Simulation summary

Calculations on tetragonal La<sub>5</sub>AlTe<sub>4</sub> (I4/m) with r²SCAN+rVV10 yield a partial DOS of La 5d states at E<sub>F</sub> per eV and La atom of 0.60, a partial DOS of La 4f states at E<sub>F</sub> per eV and La atom of 0.11, a partial DOS of Al 3p states at E<sub>F</sub> per eV and Al atom of 0.40, a partial DOS of Te 5s states at E<sub>F</sub> per eV and Te atom of 0.003 and a partial DOS of Te 5p states at E<sub>F</sub> per eV and Te atom of 0.060.
With r²SCAN+rVV10, we obtain for rhombohedral AgSb<sub>6</sub>Te<sub>10</sub> (R-3m) a partial DOS of Ag 4d states at E<sub>F</sub> per eV and Ag atom of 0.20, a partial DOS of Sb 5s states at E<sub>F</sub> per eV and Sb atom of 0.10, a partial DOS of Sb 5p states at E<sub>F</sub> per eV and Sb atom of 0.048, a partial DOS of Te 5s states at E<sub>F</sub> per eV and Te atom of 0.006 and a partial DOS of Te 5p states at E<sub>F</sub> per eV and Te atom of 0.34.
Calculations on tetragonal Cr<sub>2</sub>MnCo<sub>5</sub> (I4/mmm) with r2SCAN yield a partial DOS of Cr 3d states at E<sub>F</sub> per eV and Cr atom of 0.62, a partial DOS of Mn 3d states at E<sub>F</sub> per eV and Mn atom of 0.50 and a partial DOS of Co 3d states at E<sub>F</sub> per eV and Co atom of 0.85.
With r2SCAN, we obtain for tetragonal Ba<sub>2</sub>RhPt<sub>3</sub>As<sub>4</sub> (P-4m2) a partial DOS of Ba 5d states at E<sub>F</sub> per eV and Ba atom of 0.42, a partial DOS of Rh 4d states at E<sub>F</sub> per eV and Rh atom of 1.12, a partial DOS of Pt 5d states at E<sub>F</sub> per eV and Pt atom of 0.40, a partial DOS of As 4s states at E<sub>F</sub> per eV and As atom of 0.061 and a partial DOS of As 4p states at E<sub>F</sub> per eV and As atom of 0.45.
Calculations on hexagonal Sc<sub>6</sub>TcTl<sub>2</sub> (P-62m) with r2SCAN yield a partial DOS of Sc 3d states at E<sub>F</sub> per eV and Sc atom of 0.91, a partial DOS of Tc 4d states at E<sub>F</sub> per eV and Tc atom of 0.35, a partial DOS of Tl 6s states at E<sub>F</sub> per eV and Tl atom of 0.014 and a partial DOS of Tl 6p states at E<sub>F</sub> per eV and Tl atom of 0.38.
With r²SCAN+rVV10, we obtain for La4IrAsS2 (P2/m) a partial DOS of La 5d states at E<sub>F</sub> per eV and La atom of 1.07, a partial DOS of La 4f states at E<sub>F</sub> per eV and La atom of 0.094, a partial DOS of Ir 5d states at E<sub>F</sub> per eV and Ir atom of 0.28, a partial DOS of As 4s states at E<sub>F</sub> per eV and As atom of 0.001, a partial DOS of As 4p states at E<sub>F</sub> per eV and As atom of 0.11 and a partial DOS of S 3p states at E<sub>F</sub> per eV and S atom of 0.060.
Calculations on Ni2Pd2Pt5 (C2/m) with r2SCAN yield a partial DOS of Ni 3d states at E<sub>F</sub> per eV and Ni atom of 0.81, a partial DOS of Pd 4d states at E<sub>F</sub> per eV and Pd atom of 0.73 and a partial DOS of Pt 5d states at E<sub>F</sub> per eV and Pt atom of 0.83.
With r2SCAN, we obtain for hexagonal Ti<sub>2</sub>MnSi<sub>3</sub> (P6<sub>3</sub>/mmc) a partial DOS of Ti 3d states at E<sub>F</sub> per eV and Ti atom of 0.97, a partial DOS of Mn 3d states at E<sub>F</sub> per eV and Mn atom of 1.00 and a partial DOS of Si 3p states at E<sub>F</sub> per eV and Si atom of 0.10.
Calculations on tetragonal Mg<sub>2</sub>TiPd<sub>3</sub> (P4/mmm) with r2SCAN yield a partial DOS of Ti 3d states at E<sub>F</sub> per eV and Ti atom of 1.81 and a partial DOS of Pd 4d states at E<sub>F</sub> per eV and Pd atom of 0.29.
Calculations on monoclinic Ba<sub>3</sub>Al<sub>2</sub>Sn<sub>4</sub> (C2/m) with r2SCAN yield a partial DOS of Ba 5d states at E<sub>F</sub> per eV and Ba atom of 0.058, a partial DOS of Al 3p states at E<sub>F</sub> per eV and Al atom of 0.015, a partial DOS of Sn 5s states at E<sub>F</sub> per eV and Sn atom of 0.003 and a partial DOS of Sn 5p states at E<sub>F</sub> per eV and Sn atom of 0.067.
Calculations on Zr2Rh3Cu4 (C2/m) with r2SCAN yield a partial DOS of Zr 4d states at E<sub>F</sub> per eV and Zr atom of 0.68, a partial DOS of Rh 4d states at E<sub>F</sub> per eV and Rh atom of 0.60 and a partial DOS of Cu 3d states at E<sub>F</sub> per eV and Cu atom of 0.13.
Calculations on orthorhombic MgAu<sub>5</sub>Zn<sub>2</sub> (Fmm2) with r2SCAN yield a partial DOS of Au 5d states at E<sub>F</sub> per eV and Au atom of 0.076 and a partial DOS of Zn 3d states at E<sub>F</sub> per eV and Zn atom of 0.005.
With r2SCAN, we obtain for tetragonal RuCu<sub>2</sub>Zn<sub>5</sub> (I4/mmm) a partial DOS of Ru 4d states at E<sub>F</sub> per eV and Ru atom of 0.99, a partial DOS of Cu 3d states at E<sub>F</sub> per eV and Cu atom of 0.065 and a partial DOS of Zn 3d states at E<sub>F</sub> per eV and Zn atom of 0.008.
Calculations on tetragonal Mn<sub>6</sub>GaAl (P4/mmm) with r2SCAN yield a partial DOS of Mn 3d states at E<sub>F</sub> per eV and Mn atom of 0.63, a partial DOS of Ga 4s states at E<sub>F</sub> per eV and Ga atom of 0.045, a partial DOS of Ga 4p states at E<sub>F</sub> per eV and Ga atom of 0.40 and a partial DOS of Al 3p states at E<sub>F</sub> per eV and Al atom of 0.29.
With r2SCAN, we obtain for Sc6Bi3As2Te (C2/m) a partial DOS of Te 5p states at E<sub>F</sub> per eV and Te atom of 0.062.
With r2SCAN, we obtain for tetragonal Fe<sub>6</sub>Ge<sub>2</sub>C (P4/mmm) a partial DOS of Fe 3d states at E<sub>F</sub> per eV and Fe atom of 0.56, a partial DOS of Ge 4s states at E<sub>F</sub> per eV and Ge atom of 0.040, a partial DOS of Ge 4p states at E<sub>F</sub> per eV and Ge atom of 0.18 and a partial DOS of C 2p states at E<sub>F</sub> per eV and C atom of 0.10.
Calculations on tetragonal Ca<sub>5</sub>AuIn<sub>4</sub> (P4/mmm) with r2SCAN yield a partial DOS of Ca 3d states at E<sub>F</sub> per eV and Ca atom of 0.36, a partial DOS of Au 5d states at E<sub>F</sub> per eV and Au atom of 0.043, a partial DOS of In 5s states at E<sub>F</sub> per eV and In atom of 0.046 and a partial DOS of In 5p states at E<sub>F</sub> per eV and In atom of 0.47.
Calculations on trigonal Y<sub>3</sub>Rh<sub>2</sub>Ir (P-3m1) with r2SCAN yield a partial DOS of Y 4d states at E<sub>F</sub> per eV and Y atom of 0.24, a partial DOS of Rh 4d states at E<sub>F</sub> per eV and Rh atom of 0.55 and a partial DOS of Ir 5d states at E<sub>F</sub> per eV and Ir atom of 0.27.
With r2SCAN, we obtain for tetragonal Y<sub>5</sub>PSe<sub>4</sub> (I4/mmm) a partial DOS of Y 4d states at E<sub>F</sub> per eV and Y atom of 0.68, a partial DOS of P 3p states at E<sub>F</sub> per eV and P atom of 0.062 and a partial DOS of Se 4p states at E<sub>F</sub> per eV and Se atom of 0.077.
Calculations on tetragonal TaNb<sub>14</sub>Ru (P4/mmm) with r2SCAN yield a partial DOS of Ta 5d states at E<sub>F</sub> per eV and Ta atom of 1.13, a partial DOS of Nb 4d states at E<sub>F</sub> per eV and Nb atom of 1.04 and a partial DOS of Ru 4d states at E<sub>F</sub> per eV and Ru atom of 0.55.
Calculations on monoclinic TiTa<sub>2</sub>Nb<sub>2</sub> (C2/m) with r2SCAN yield a partial DOS of Ti 3d states at E<sub>F</sub> per eV and Ti atom of 1.61, a partial DOS of Ta 5d states at E<sub>F</sub> per eV and Ta atom of 1.28 and a partial DOS of Nb 4d states at E<sub>F</sub> per eV and Nb atom of 1.18.
With r²SCAN+rVV10, we obtain for tetragonal TiVBi (I4/mmm) a partial DOS of Ti 3d states at E<sub>F</sub> per eV and Ti atom of 1.01, a partial DOS of V 3d states at E<sub>F</sub> per eV and V atom of 0.70, a partial DOS of Bi 6s states at E<sub>F</sub> per eV and Bi atom of 0.026 and a partial DOS of Bi 6p states at E<sub>F</sub> per eV and Bi atom of 0.29.
Calculations on Pr2Fe17N3 (R-3m) with r2SCAN yield a partial DOS of Pr 5d states at E<sub>F</sub> per eV and Pr atom of 0.23, a partial DOS of Fe 3d states at E<sub>F</sub> per eV and Fe atom of 0.29 and a partial DOS of N 2p states at E<sub>F</sub> per eV and N atom of 0.21.
Calculations on CoIrZn (I4mm) with r2SCAN yield a partial DOS of Co 3d states at E<sub>F</sub> per eV and Co atom of 0.48, a partial DOS of Ir 5d states at E<sub>F</sub> per eV and Ir atom of 0.40 and a partial DOS of Zn 3d states at E<sub>F</sub> per eV and Zn atom of 0.014.